Within GGA-PBEsol, the rhombohedral Hg3Cd2S2Te3(11-20) surface [R3m] (film 8.8 angstroms in thickness) is found to have a theoretical band gap of 0.9 eV.
Within GGA-PBEsol, monoclinic NiPd3Si4 [Pm] is found to have an energy of formation of -0.6 eV/atom.
the monoclinic ZnCd3S3Te(010) surface [Cm] (film 8.3 angstroms in thickness) was studied in HSE, where its surface energy equals 0.2 J/m2.
Within AM05, triclinic PtPdTc2O8 [P-1] (remark: doubtful: it includes the strain energy of another functional's geometry) is found to have an energy of formation of -1.0 eV/atom.